DFT results

WTiO4 [#119], pressurized to 5 GPa by PET-MAD-S 1.6 (machine-learned potential) → cell volume per atom 10.7 Å3/atom